| crystal | system | method | remark | binding energy (positive if bound) relative to 2 separate atoms of interstitial H 4.5 Å into the amorphous Al2O3 (Fermi level at the VBM of amorphous InGaZn4O7) [eV] | binding energy (positive if bound) relative to 2 separate atoms of interstitial H 4.5 Å into the amorphous Al2O3 (Fermi level at mid-gap of amorphous InGaZn4O7) [eV] |
|---|---|---|---|---|---|
| O vacancy with 2 added H atoms near the amorphous Al2O3/amorphous InGaZn4O7 interface | 0.1 Å into the amorphous Al2O3 from interface 1 | DFT-HSE06 | one site in one model; a nearby site is lower; a lower state of another sort isn't counted; a lower structure may be missing; the passivant doesn't stay bonded at the defect; not checked against measurements | -1.88 | -1.88 |